Computed values

Task: estimate the SCAN result for In2AlGa2As4Bi (space group C222_1, no. 20) (remark: doubtful: it includes the strain energy of another functional's geometry).
Answer: energy of mixing from In2Al3As4Bi and In2Ga3As4Bi in the I-4m2 structure 10.37 meV/atom